{"formula": "C", "sg": "Fd-3m", "case": "Be–Al defect pair (Be_C–Al_C), charge state +1, S = 1, approximately C_3v symmetry", "xc": "PBEsol on HSE06 geometries", "net spin on all the Al atoms [electrons]": 0.09, "net spin on all the Be atoms [electrons]": 0.02, "net spin on all the C atoms [electrons]": 1.89}
{"formula": "Ta(NMe2)5 adsorbed on fluorinated rutile TiO2(110), with 5.2 terminal F and 5.2 bridging F per nm²", "case": "coverage 0.87 per nm², intact", "xc": "HSE06-D3//r2SCAN+rVV10", "remark": "not checked against measurements; its spin isn't that in which it was relaxed; the gap nearly closes, so it's sensitive to the cell and method; depends on the slab's thickness; the surface is metastable, as it has a lower form; at best metastable, as a reacted form is lower in r2SCAN+rVV10", "adsorption energy (negative if bound) [eV]": -1.41}
{"formula": "gaseous SnMeCl3", "case": "name: trichloro(methyl)tin", "xc": "G0W0@ωB97X-D3(BJ)//ωB97X-D3(BJ)", "binding energy of occupied level 1 (counted from the highest, with levels of like energy grouped) [eV]": 11.5}
{"formula": "gaseous MgCl(OEt)", "case": "name: chloro(ethoxo)magnesium", "xc": "binary-encounter-Bethe (BEB) theory on Hartree-Fock orbitals with an ωB97M-V threshold", "remark": "this method missed its lab check", "peak total electron-impact ionization cross section [Å²]": 13.0}
{"formula": "adsorbate-free Ge(100) with buckled Ge-Ge dimers in a p(2×2) arrangement", "case": "Ti atom (in C6H18N3Ti; bonded to 3 N, and to Ge of the surface) of the adsorbed product of the step Ti(NMe2)4 → Ti(NMe2)3* + NMe2*, surface coverage 0.78 nm⁻²", "xc": "HSE06 ΔSCF on r2SCAN+rVV10 geometries", "remark": "its lab check passed, but had no case like this; its calibration, in a metal, may not carry over; the product may have lower forms; less sure, as electrons probably drifted into a level that the hole pulls down; less sure for a transition metal in a compound", "core-level Ti 2p3/2 binding energy (from the vacuum level of the adsorbate-free surface, calibrated to one measured line) [eV]": 460.21}
{"formula": "amorphous phase of In-Ga-Zn-O with 10:1:1 cation stoichiometry", "case": "O atom (bonded to 3 In and 1 Ga; 3.20 Å from the defect) at an O vacancy holding one H (charge +1; as H on metal; the missing O was bonded to 2 In and 1 Ga; nearest metals In at 1.8 Å, In at 2.2 Å, Ga at 2.8 Å, In at 3.2 Å and In at 3.6 Å)", "xc": "HSE06 on r2SCAN geometries", "remark": "such values missed their lab check; a learned potential made the glass; the sign means little, as η is near 1", "quadrupole coupling C_Q of ¹⁷O [MHz]": 4.43}
{"formula": "beta-Ga2O3", "sg": "C2/m", "case": "Sb on Ga's site, charge +1, spin 1/2, on the Ga site with 6 O at a mean 2.00 Å, about Cs symmetry, nucleus: O with 3 Ga at 1.89 to 2.15 Å and 1 Sb at 2.09 Å, 2.09 Å from the atom with the most spin", "xc": "r2SCAN on HSE06 geometries", "remark": "this charge is never the stable one", "net spin on the atom (in its Voronoi cell) [electrons]": 0.076}
{"formula": "alpha-MoO3", "case": "W in an interstitial position", "xc": "r2SCAN+rVV10 with HSE06 band edges", "remark": "a lower state may be missing; spin-orbit coupling matters here, and is left out; less sure for a partly filled d or f shell; an unsure finite-size correction; a charge may not be stable; the host's gap is unsure", "transition level above valence band (+5/+4) [eV]": 1.66, "transition level below conduction band (+5/+4) [eV]": 1.59}
{"formula": "ZnEt2 adsorbed on clean InAs(110)", "case": "molecular adsorbate, areal density 0.64 nm⁻²", "xc": "HSE06-D3//r2SCAN+rVV10", "remark": "the same calculation in r2SCAN+rVV10 missed its lab check", "adsorption energy (negative if bound) [eV]": -1.13}
{"formula": "the aqueous oxidation of the Si-Si bond of SiF2-Si on an edge of a ten-atom cage cut from silicon and capped with H, as on a (100) face (a cluster model of silicon) by peracetic acid with HF", "case": "3 further explicit waters, etchant at 1 mol/L, its parts already together, multistep oxidation", "xc": "PBE0-D3(BJ)/SMD//B3LYP-D4", "remark": "this method missed its lab check", "Gibbs energy of the reactant complex relative to the separated reactants (25 °C) [kJ/mol]": 30.1, "Gibbs energy of the first transition state relative to the separated reactants (Si-O forms and H transfer, 25 °C) [kJ/mol]": 44.6, "Gibbs energy of the intermediate relative to the separated reactants (adduct, 25 °C) [kJ/mol]": 40.9, "Gibbs energy of the second transition state relative to the separated reactants (Si-O forms, Si-Si breaks, O-O breaks and 2 H transfers, 25 °C) [kJ/mol]": 49.1, "Gibbs energy of the product complex relative to the separated reactants (25 °C) [kJ/mol]": -482.0}
{"formula": "zincblende GaAs", "sg": "F-43m", "case": "Cu–B defect pair (Cu_Ga–B_Ga), net charge 0 e", "xc": "r²SCAN", "remark": "the ground state's spin is unsure", "Bader charge of As (one atom 1.1 Å from the defect's centre) [e]": -0.44, "Bader charge of As (mean over 2 atoms 2.9 Å from the defect's centre) [e]": -0.53, "Bader charge of As (one atom 3.1 Å from the defect's centre, the lower in value of 2 sorts there) [e]": -0.60, "Bader charge of As (one atom 3.1 Å from the defect's centre, the higher in value of 2 sorts there) [e]": -0.53, "Bader charge of Ga (mean over 3 atoms 3.3 Å from the defect's centre) [e]": 0.65, "Bader charge of Ga (one atom 3.4 Å from the defect's centre) [e]": 0.65}
{"formula": "baddeleyite (ZrO2)", "case": "Sc–Nb defect pair (Sc_Zr–Nb_Zr), charge +1, spin 1/2, about C1 symmetry, nucleus: Zr with 7 O at 2.04 to 2.27 Å, 2.18 Å from the atom with the most spin", "xc": "PBEsol on HSE06 geometries", "remark": "a lower, rearranged state exists; the sign means little, as η is near 1", "quadrupole coupling eQVzz/h of ⁹¹Zr [MHz]": 8.70}
{"formula": "lone hafnium adatom on suspended monolayer 1H-MoSe2 with one oxygen dopant replacing an Se atom of the upper face", "xc": "RPBE on r2SCAN+rVV10 geometries", "remark": "not checked against measurements; from below, a trap on the path costs more to leave; the highest hop lies on one face, not in the crossing; leaving the opening costs more", "barrier to pass through the sheet from where it lands (from above) [eV]": 1.58}
{"formula": "amorphous InGaZnO4 with 6.9 OH groups/nm²", "case": "C atom (in C4H12N2Zr; bonded to 3 H and N; one of 4 alike) of the adsorbed product of the step O-H* + O-Zr(NMe2)3* → (O)2Zr(NMe2)2* + HNMe2 (earlier: Zr(NMe2)4 binds at O-H and loses NMe2 as HNMe2), surface coverage 0.86 nm⁻²", "xc": "r2SCAN ΔSCF on r2SCAN+rVV10 geometries", "remark": "not checked against measurements; one small patch, and a learned potential made the glass; the surface is metastable, as it has a lower form; the product may have lower forms", "core-level C 1s binding-energy shift (relative to C bonded to 3 H and N in gaseous Zr(NMe2)4, a mean over 8 such atoms) [eV]": -0.81, "initial-state part of the C 1s shift (relative to C bonded to 3 H and N in gaseous Zr(NMe2)4, a mean over 8 such atoms) [eV]": 0.07, "final-state (screening) part of the C 1s shift (relative to C bonded to 3 H and N in gaseous Zr(NMe2)4, a mean over 8 such atoms) [eV]": -0.88}
{"formula": "IrO2", "sg": "P42/mnm", "case": "diffusion of interstitial P, highest-energy TS for 3D migration, P neighbors: 3 O", "xc": "r²SCAN", "Bader charge of P [e]": 2.99, "Bader volume of P [Å³]": 4.6}
{"formula": "HfO2", "sg": "Pca21", "case": "H–Ti defect pair (H_i–Ti_Hf), charge -2, spin 1/2, about C1 symmetry, nucleus: O with 1 Ti at 2.12 Å and 3 Hf at 2.13 to 2.23 Å, 2.12 Å from the atom with the most spin", "xc": "HSE06", "remark": "the electron may be partly the host's own", "principal ¹⁷O hyperfine value (smallest in size) [MHz]": -0.69, "principal ¹⁷O hyperfine value (middle in size) [MHz]": 4.67, "principal ¹⁷O hyperfine value (largest in size) [MHz]": 4.77, "core-polarization part of the isotropic ¹⁷O hyperfine coupling [MHz]": 0.17}
{"formula": "polar o-Hf0.5Zr0.5O2 with 6.25% of the cations replaced by Lu and 1.56% of the O sites left vacant as compensation", "case": "(111) layer under equibiaxial strain of -2%, one Hf15Zr15Lu2O63 special quasi-random cell, domain-wall-free polarization reversal through the tetragonal phase", "xc": "LDA", "remark": "not checked against measurements", "switching barrier [meV per formula unit]": 36.7, "energy of the reversed state relative to the start, with the dopants left in place [meV per formula unit]": 11.0, "spontaneous polarization (half the charge switched along c) [μC/cm²]": 54.7}
{"formula": "gaseous Ga(NMe2)", "case": "name: (dimethylamido)gallium", "xc": "binary-encounter-Bethe (BEB) theory on G0W0 levels//ωB97X-D3(BJ)", "remark": "not checked against measurements", "electron energy at the peak of the ionization cross section [eV]": 72}
{"formula": "rutile SnO2, clean (110) surface", "case": "ordered monolayer of the carboxylic acid C12H24O3 (R-COOH → RCOO* + H*, R = 11-hydroxyundecyl, H* on a surface anion)", "xc": "BEEF-vdW on rev-vdW-DF2 geometries", "remark": "not checked against measurements; sensitive to the slab's thickness; a small difference, which magnifies errors", "reaction energy per added molecule (on going from 2.33 to 3.11 per nm², negative if favourable) [eV]": -1.9}
{"formula": "Al(CH3)3* → Al(CH3)2* + CH3* on CH2CHCH2-precovered (3.0 nm⁻²) Al/Rh-terminated RhAl(110)", "case": "surface cell area 1.01 nm²", "xc": "RPBE//rev-vdW-DF2", "remark": "this method puts whole depositions too far uphill", "reaction energy (each species adsorbed separately) [eV]": -0.72}
{"formula": "anion-substituted WZ GaN ([P] = 2.08% of anions)", "case": "variable-cell relaxation to zero stress, Ga48PN47 supercell, single-domain state", "xc": "r2SCAN+rVV10", "remark": "this method missed its lab check", "piezoelectric constant d33 [pm/V]": 2.6, "piezoelectric constant d31 [pm/V]": -1.4, "piezoelectric constant d15 [pm/V]": -3.1, "piezoelectric constant d33,f of a clamped film (along c) [pm/V]": 1.90}
{"formula": "Ga/Cl co-substituted rutile TiO2 (1 Ti-site Ga and 1 O-site Cl per 16 f.u.)", "case": "minimum-energy configuration among those examined, no residual stress, sp. gr. Cm, rutile parent-cell axes (a ≤ b)", "xc": "r2SCAN+rVV10", "remark": "not checked against measurements; the rutile cell can't hold a distortion that may lower it; the cell is polar, so this may be a frozen ferroelectric's response; undoped rutile TiO2 comes out much too soft; includes local shifts around the defects", "ionic polarization from formal charges [μC/cm²]": 18.3}
{"formula": "Zn_i near the amorphous SiO2/amorphous InGaZnO4 interface, model 2", "case": "0.7 Å from interface 1 in a-SiO2, bonded to 4 O for q = +2 and to 4 O for q = 0", "xc": "HISS", "remark": "one site in one model; a metastable level in HSE06; includes a wider rearrangement of the stack; the same calculation in HSE06 missed its lab check", "transition level above valence band of amorphous InGaZnO4 (+1/0) [eV]": 2.60}
{"formula": "Co", "sg": "P63/mmc", "case": "free-standing (10-10) slab, 1.7 nm thick,, conduction along [0001] at 300 K, 16 layers of atoms, each face ending in Co and cut 0.71 Å above the layer beneath", "xc": "r2SCAN on rescaled PBEsol geometries", "remark": "not checked against measurements", "ballistic conductance per width (Fermi level shifted by -0.2 eV) [G₀/nm]": 23.0, "ballistic conductance per width (Fermi level shifted by -0.1 eV) [G₀/nm]": 22.9, "ballistic conductance per width (Fermi level shifted by +0.1 eV) [G₀/nm]": 24.6, "ballistic conductance per width (Fermi level shifted by +0.2 eV) [G₀/nm]": 24.9}